Computed values

Compound; Symmetry; Case; measured; Functional; Result
PbCdSn2Se4; P2/m; -0.8% biaxial strain in the (001) plane; -; DFT-LDA; volume 24.9 Å³/atom
CaCrMnP2; I-4m2; -; -; PBEsol+SOC; net magnetic moment 0.60 μB/atom
B2NP; P-4m2; +2% biaxial strain in the (001) plane; -; PET-OMat-S (machine-learned potential); volume 9.1 Å³/atom
Ca2AlSi3; Imm2; -; -; r2SCAN meta-GGA; "lattice constant a 4.188 Å; lattice constant b 4.256 Å; lattice constant c 14.17 Å; density 2.516 g/cm³; mean distance to the nearest neighbour 2.607 Å"
wurtzite ZnS; P63mc; ε_biax = -1% in the (10-10) plane; unstrained ZnS (2H, P63mc): band gap 3.91 eV (2 K, gap at Gamma); vdW-DF-cx; theoretical band gap 2.37 eV
ZrIr2Ga; I4/mmm; in the unit cell of TiIr2Ga; -; r2SCAN meta-GGA; "density of states within about 0.2 eV of the Fermi level 0.206 states/eV per atom; mean Fermi velocity 9.145 10⁵ m/s; Drude plasma energy (mean over directions) 5.763 eV; Drude plasma energy (in the basal plane) 2.306 eV; Drude plasma energy (along c) 9.434 eV; resistivity times mean free path, ρλ (mean over directions) 14.27 10⁻¹⁶ Ω m²"
B2AsN; P-4m2; at 8 GPa; -; DFT-LDA; theoretical band gap 0.00 eV
Ba2PdCu; R3m; -; -; MACE-MPA-0 (machine-learned potential); "shear modulus (Hill average) 6.19 GPa; Young's modulus (Hill average) 15.91 GPa; elastic constant C11 35.10 GPa; elastic constant C12 16.36 GPa; elastic constant C13 2.23 GPa; elastic constant C33 15.24 GPa"